1. molybdenum at the Σ9 (114)[1-10] symmetric tilt grain boundary in bcc tungsten, substituting for W 2.1 Å from the boundary plane, one solute atom per 0.85 nm²: r2SCAN meta-GGA (remark: this method missed its lab check) segregation energy from a substitutional site in bulk W (negative if bound) -0.04 eV